- tetragonal ZnCu3 (No. 139): LDA (VWN) calculated Eg 0.00 eV
- rhombohedral AgV3Hf2 (No. 166): WC calculated Eg 0.00 eV
- orthorhombic ordered Hg0.8Zn0.2Se0.4Te0.6 (No. 44), +4.5% shear strain between [001] and [010]: AM05+U calculated Eg 0.00 eV
- tetragonal ordered Rb1.5K0.5O (No. 115): HSE06 hybrid DFT calculated Eg 2.67 eV
- rhombohedral RbClF2 (No. 166), on the lattice of CsClF2: r2SCANh calculated Eg 4.96 eV
- TaMo2Si6 (C222): r2SCAN meta-GGA calculated Eg 0.00 eV
- monoclinic SnBa2F8 (No. 12): MS1 calculated Eg 5.11 eV
- orthorhombic CdCu2SiS2Se2 (No. 42), at 0.5 GPa: DSH calculated Eg 2.38 eV